First-principles data

mBEEF predicts that RbLi2AcBiSb (C2/m) (remark: doubtful: it includes the strain energy of another functional's geometry) has an excess enthalpy over a mechanical mixture of P-3m1 RbLi2AcBi2 and P-3m1 RbLi2AcSb2 of 0.169 meV/atom.